FeCo2LiS4 (space group Pc, No. 7) | r2SCAN meta-GGA | formation energy from the elements -0.71 eV atom⁻¹
La3Tl (space group Pm-3m), no spin | r2SCAN meta-GGA | theoretical density 7.92 g/cm^3 | cohesive energy E_c 3.78 eV atom⁻¹ | density of states at the Fermi energy 1.65 per eV per atom
VZnF4 (space group I41md, No. 109), start: r²SCAN | spin-polarised G0W0 from r²SCAN | E(lowest empty d) − E_CBM (G0W0, r2SCAN starting point) 2.65 eV
Fe2SrBa2O6 (space group I4/mmm, No. 139) | r2SCAN meta-GGA | formation energy from the elements -2.48 eV atom⁻¹